First-principles data

Cu (Fm-3m), W_Cu–S_Cu defect pair, d = 5.02 Å vs 5.05 Å on the ideal lattice, 1 host neighbor in common, 108-site cell by r2SCAN meta-GGA => shortest S-Cu distance 2.46 Å, displacement of S off the lattice site 0.05 Å